Simulation summary

Task: estimate the HSE06 ΔSCF on r2SCAN geometries result for an O atom (neighbours Ga at 1.88 Å (which has 4 O), Ga at 1.92 Å (4 O), Ga at 1.98 Å (4 O); 1.92 Å from the defect) at an O vacancy (charge +2; the missing O was bonded to 2 Ga and 2 Zn; nearest metals Ga at 1.8 Å, Ga at 2.4 Å, Zn at 2.5 Å, Zn at 2.8 Å and Zn at 2.8 Å) in amorphous Ga-Zn mixed oxide with a molar Ga-to-Zn ratio of 1:1 (remark: not checked against measurements; a learned potential made the glass; includes a lasting rearrangement of the glass; without the cell's charged background, about 0.2 eV higher per unit of positive charge).
Answer: core-level O 1s binding-energy shift (relative to its element's mean in the defect-free film) 1.06 eV

Q: What does HSE06 ΔSCF on r2SCAN geometries give for an O atom (of a hydroxyl; neighbours In at 2.12 Å (which has 5 O), In at 2.31 Å (6 O); H at 0.979 Å; 0.98 Å from the defect) at interstitial H (charge +1; as a hydroxyl; nearest metals In at 2.5 Å, Ga at 2.6 Å, In at 2.7 Å, In at 2.7 Å and In at 2.8 Å) in amorphous In-Ga-Zn oxide (In:Ga:Zn = 3:1:1) (remark: a learned potential made the glass; without the cell's charged background, about 0.2 eV higher per unit of positive charge)?
A: The core-level O 1s binding-energy shift (relative to its element's mean in the defect-free film) is 1.44 eV.

Task: estimate the r2SCAN ΔSCF result for an As-for-O substitution in monoclinic ZrO<sub>2</sub> (charge -1, on the O site with 3 Zr at 2.05 to 2.16 Å, atom: O with 3 Zr at 2.09 to 2.20 Å and 1 O at 2.67 Å, 2.7 Å from the defect) (remark: such values missed their lab check).
Answer: core-level O 1s binding-energy shift (relative to the same site in the perfect crystal) -0.65 eV, core-level O 1s binding-energy shift (relative to the mean over O's sites in the perfect crystal) -0.88 eV, initial-state part of the O 1s shift (relative to the same site in the perfect crystal) -0.43 eV and final-state (screening) part of the O 1s shift (relative to the same site in the perfect crystal) -0.22 eV

Task: estimate the HSE06 ΔSCF on r2SCAN geometries result for Ga on Sn's site next to interstitial H in rutile SnO2 (space group P42/mnm) (charge 0, atom: O with 1 Ga at 2.02 Å and 2 Sn at 2.05 to 2.06 Å, 2.0 Å from the defect) (remark: such values missed their lab check).
Answer: core-level O 1s binding-energy shift (relative to the perfect crystal) -0.40 eV

Q: What does LAK ΔSCF on r2SCAN geometries give for an O atom (of a hydroxyl; neighbours Zn at 1.99 Å (which has 4 O), In at 2.12 Å (4 O), In at 2.54 Å (5 O); H at 0.968 Å; 0.97 Å from the defect) at an O vacancy holding two H (charge +2; as one H on metal and a hydroxyl; the missing O was bonded to 1 In and 3 Zn; nearest metals Zn at 1.9 Å, In at 1.9 Å, Zn at 2.0 Å, Zn at 3.1 Å and Zn at 3.2 Å) in low-density amorphous structure of InGaZnO<sub>4</sub> at 4.75 grams per cubic centimetre (remark: a learned potential made the glass; without the cell's charged background, about 0.2 eV higher per unit of positive charge)?
A: The core-level O 1s binding-energy shift (relative to its element's mean in the defect-free film) is 2.34 eV.

Q: What does HSE06 ΔSCF on r2SCAN geometries give for a Ga-for-Ge substitution neighboring a vacancy on the O sublattice in argutite (GeO<sub>2</sub>) (charge +1, atom: O with 2 Ge at 1.79 to 1.99 Å and 1 Ga at 1.88 Å, 1.9 Å from the defect) (remark: such values missed their lab check)?
A: The core-level O 1s binding-energy shift (relative to the perfect crystal) is 0.55 eV.

Task: estimate the r2SCAN ΔSCF on r2SCAN+rVV10 geometries result for a surface O atom (bonded to H and 2 La, and to Hf of the adsorbate; level with the adsorbate-free surface's top heavy atom) beside the adsorbed product of the step O-H* + O-Hf(NMe2)3* → (O)2Hf(NMe2)2* + HNMe2 (earlier: Hf(NMe2)4 binds at O-H and loses NMe2 as HNMe2) on hydroxylated (0001) slab of hexagonal La<sub>2</sub>O<sub>3</sub> (OH coverage: 10.0 nm⁻²) (coverage 0.83 per nm²) (remark: its lab check passed, but had no case like this; one of several forms of this termination; the surface is metastable, as it has a lower form; the substrate's O line converged slowly; the product may have lower forms; a little less sure, as it converged slowly).
Answer: core-level O 1s binding-energy shift (relative to the substrate's own line) 2.79 eV and final-state (screening) part of the O 1s shift (relative to the substrate's own line) 1.34 eV

Task: estimate the HSE06 ΔSCF on r2SCAN+rVV10 geometries result for an O atom (in C2H6AlO3; bonded to 2 O) of the adsorbed product of the step O-AlMe2* + O3 → O-AlMe(CH2-OOOH)* (earlier: AlMe3 monomer binds at O-H and loses Me as CH4) on (101) face of alpha-cristobalite SiO<sub>2</sub> carrying 4.9 hydroxyls per square nanometre as single silanols (coverage 0.61 per nm²) (remark: not checked against measurements; the product may have lower forms; less sure, as electrons probably drifted into a level that the hole pulls down).
Answer: core-level O 1s binding-energy shift (relative to O bonded to 2 O in gaseous O3) -6.91 eV

Q: What does HSE06 ΔSCF on r2SCAN geometries give for an O atom (neighbours In at 2.08 Å (which has 6 O), In at 2.16 Å (5 O), In at 2.26 Å (5 O), In at 2.26 Å (6 O)) in amorphous 2:1:1 indium-gallium-zinc oxide (defect-free, quenched sample 3) (remark: not checked against measurements; a learned potential made the glass)?
A: The core-level O 1s binding-energy shift (relative to its element's mean in the defect-free film) is 0.18 eV.

Task: estimate the PBEsol ΔSCF on r2SCAN geometries result for a B-for-Si substitution neighboring an O antisite on the N site in orthorhombic Si<sub>2</sub>N<sub>2</sub>O (space group Cmc2<sub>1</sub>) (charge 0, atom: O with 2 Si at 1.64 to 1.65 Å, part of the defect) (remark: such values missed their lab check).
Answer: core-level O 1s binding-energy shift (relative to the perfect crystal) 0.38 eV

Q: What does LAK ΔSCF on r2SCAN geometries give for an O atom (of a hydroxyl; neighbours Ga at 1.89 Å (which has 4 O), Zn at 2.00 Å (4 O); H at 0.969 Å; 0.97 Å from the defect) at interstitial H (charge +1; as a hydroxyl; nearest metals Ga at 2.4 Å, Zn at 2.4 Å, Ga at 2.6 Å, In at 2.9 Å and Ga at 3.1 Å) in amorphous 1:3:6 indium-gallium-zinc oxide (remark: a learned potential made the glass; without the cell's charged background, about 0.2 eV higher per unit of positive charge)?
A: The core-level O 1s binding-energy shift (relative to its element's mean in the defect-free film) is 1.78 eV.

Task: estimate the PBEsol ΔSCF on r2SCAN geometries result for an In-for-Zn substitution neighboring a vacancy on the Zn sublattice in ZnO (charge -1, atom: O with 2 Zn at 1.91 Å and 1 In at 1.99 Å, 2.0 Å from the defect) (remark: such values missed their lab check).
Answer: core-level O 1s binding-energy shift (relative to the perfect crystal) -0.92 eV